DFT results

Task: estimate the PBE0@PBE result for tetragonal Pb₂GaSbO₆ (P4/mmm, #123) ((100) in-plane biaxial strain of +2%, no out-of-plane cell relaxation).
Answer: computed band gap 2.25 eV

Task: estimate the GGA-PBEsol result for trigonal Mn₂PdSSe₂ (P3m1, #156) (in the unit cell of Mn₂NiSSe₂).
Answer: mean distance to the nearest neighbour 2.455 Å and mean distance from the Pd site to its 3 nearest neighbours 2.444 Å